Compound, Symmetry, Theory, Result, experimental value
B11 TiAg, -, DFT-r2SCAN, a-axis resistivity at 300 K 8.9 μΩ-cm; c-axis resistivity at 300 K 16 μΩ-cm, -
Mg4IrCu, No. 97, PBEsol + SOC, a-axis resistivity at 300 K 21 μΩ-cm; c-axis resistivity at 300 K 20 μΩ-cm, -
LaZn2Al2, No. 139, DFT-r2SCAN, a-axis resistivity at 300 K 12 μΩ-cm; c-axis resistivity at 300 K 23 μΩ-cm, -
EuCuSb, No. 194, DFT-PBEsol, a-axis resistivity at 300 K 26 μΩ-cm; c-axis resistivity at 300 K 97 μΩ-cm, -
YbZn2Sb2, P-3m1, DFT-r2SCAN, a-axis resistivity at 300 K 52 μΩ-cm; c-axis resistivity at 300 K 110 μΩ-cm, -
TiTa5Ir2, No. 115, PBEsol + SOC, a-axis resistivity at 300 K 28 μΩ-cm; c-axis resistivity at 300 K 24 μΩ-cm, -
Ge5Te6, No. 166, PBEsol + SOC, a-axis resistivity at 300 K 55 μΩ-cm; c-axis resistivity at 300 K 76 μΩ-cm, -
SrAuSi3, No. 107, PBEsol + SOC, a-axis resistivity at 300 K 15 μΩ-cm; c-axis resistivity at 300 K 57 μΩ-cm, -
Sn4P3, R-3m, DFT-r2SCAN, a-axis resistivity at 300 K 18 μΩ-cm; c-axis resistivity at 300 K 36 μΩ-cm, -
CrB-type MoB, -, DFT-r2SCAN, a-axis resistivity at 300 K 16 μΩ-cm; resistivity ρb at T = 300 K 12 μΩ-cm; c-axis resistivity at 300 K 11 μΩ-cm, "resistivity = 25 μΩ cm (β, rhombic), resistivity = 25 μΩ cm (β, 298 K)"
zeta′-Au5Sn, -, DFT-r2SCAN, a-axis resistivity at 300 K 15 μΩ-cm; c-axis resistivity at 300 K 19 μΩ-cm, -
CaNiGa2, No. 63, DFT-r2SCAN, a-axis resistivity at 300 K 16 μΩ-cm; resistivity ρb at T = 300 K 33 μΩ-cm; c-axis resistivity at 300 K 13 μΩ-cm, -
LaPtGe, I41md, PBEsol + SOC, a-axis resistivity at 300 K 140 μΩ-cm; c-axis resistivity at 300 K 120 μΩ-cm, -
Lu3NiGa5, No. 189, DFT-r2SCAN, a-axis resistivity at 300 K 29 μΩ-cm; c-axis resistivity at 300 K 25 μΩ-cm, -
WMo3, No. 166, DFT-r2SCAN, a-axis resistivity at 300 K 5.5 μΩ-cm; c-axis resistivity at 300 K 5.5 μΩ-cm, -
ErIr3B2, No. 191, DFT-r2SCAN, a-axis resistivity at 300 K 84 μΩ-cm; c-axis resistivity at 300 K 30 μΩ-cm, -